First-principles data

According to r2SCAN, HfTi2SnC (P4/mmm) has an unscreened Drude plasma energy of 1.75 eV, a lowest plasmon frequency of 16.36 eV, a solar absorptance at zero transmittance of 50 %, a visible light transmittance of a 10 nm film of 23 % and an average interband ε₂ between 800 and 2500 nm of 32.
According to r2SCAN, Sr4Pt3Ge (Pmm2) has an unscreened Drude plasma energy of 2.84 eV, a minimum Drude plasma frequency over polarization directions of 1.38 eV, a lowest plasmon frequency of 7.24 eV, a solar absorptance at zero transmittance of 55 %, a visible light transmittance of a 10 nm film of 40 % and a hyperbolic window width of 0.11 eV.
At the r2SCAN level, Hf4ZnC2Sb (P-6m2) shows an unscreened Drude plasma energy of 4.08 eV, a minimum Drude plasma frequency over polarization directions of 2.16 eV, a lowest plasmon frequency of 18.57 eV, a plasmonic FOM (−Re ε/Im ε) at 633 nm of 0.47, a solar absorptance at zero transmittance of 41 % and a visible light transmittance of a 10 nm film of 36 %.
According to r2SCAN, La2Ni4SnP3 (P-4m2) has an unscreened Drude plasma energy of 3.64 eV, a minimum Drude plasma frequency over polarization directions of 2.73 eV, a lowest plasmon frequency of 15.81 eV, a solar absorptance at zero transmittance of 49 %, a visible light transmittance of a 10 nm film of 31 % and a hyperbolic window width of 0.00 eV.
According to r2SCAN, Sc4HfP5 (Immm) has an unscreened Drude plasma energy of 3.66 eV, a minimum Drude plasma frequency over polarization directions of 3.10 eV, a lowest plasmon frequency of 18.20 eV, a solar absorptance at zero transmittance of 58 %, a visible light transmittance of a 10 nm film of 33 % and a hyperbolic window width of 0.00 eV.
According to r2SCAN, BaSr2CaPd (P4/mmm) has an unscreened Drude plasma energy of 2.83 eV, a minimum Drude plasma frequency over polarization directions of 2.71 eV, a lowest plasmon frequency of 5.03 eV, a plasmonic FOM (−Re ε/Im ε) at 633 nm of 0.53, a solar absorptance at zero transmittance of 43 % and a visible light transmittance of a 10 nm film of 48 %.
According to r2SCAN, Pd3Au2Sb2 (C2/m) has an unscreened Drude plasma energy of 5.43 eV, a minimum Drude plasma frequency over polarization directions of 3.60 eV, a lowest plasmon frequency of 12.52 eV, a plasmonic FOM (−Re ε/Im ε) at 633 nm of 0.26, a solar absorptance at zero transmittance of 38 % and a visible light transmittance of a 10 nm film of 26 %.
At the r2SCAN level, Ca2Ni3PtP4 (P-4m2) shows an unscreened Drude plasma energy of 3.75 eV, a minimum Drude plasma frequency over polarization directions of 3.10 eV, a lowest plasmon frequency of 18.35 eV, a plasmonic FOM (−Re ε/Im ε) at 633 nm of 0.44, a solar absorptance at zero transmittance of 43 % and a visible light transmittance of a 10 nm film of 38 %.
According to r2SCAN, PtAl6Si2 (P-62m) has an unscreened Drude plasma energy of 5.51 eV, a minimum Drude plasma frequency over polarization directions of 4.42 eV, a lowest plasmon frequency of 17.77 eV, a solar absorptance at zero transmittance of 33 %, a visible light transmittance of a 10 nm film of 7 % and a hyperbolic window width of 0.00 eV.
At the r2SCAN level, Fe2Co3Ge (P-3m1) shows an unscreened Drude plasma energy of 5.77 eV, a minimum Drude plasma frequency over polarization directions of 5.61 eV, a lowest plasmon frequency of 17.43 eV, a plasmonic FOM (−Re ε/Im ε) at 633 nm of 0.20, a solar absorptance at zero transmittance of 42 % and a visible light transmittance of a 10 nm film of 22 %.
At the r2SCAN level, Sc4Ru2CuZn (R-3m) shows an unscreened Drude plasma energy of 4.69 eV, a lowest plasmon frequency of 13.57 eV, a solar absorptance at zero transmittance of 43 %, a visible light transmittance of a 10 nm film of 29 %, a hyperbolic window width of 0.00 eV and an average interband ε₂ between 800 and 2500 nm of 29.
At the r2SCAN level, Sc3CoC4 (Immm) shows an unscreened Drude plasma energy of 2.34 eV, a minimum Drude plasma frequency over polarization directions of 1.29 eV, a lowest plasmon frequency of 21.84 eV, a solar absorptance at zero transmittance of 55 %, a visible light transmittance of a 10 nm film of 32 % and a hyperbolic window width of 0.24 eV.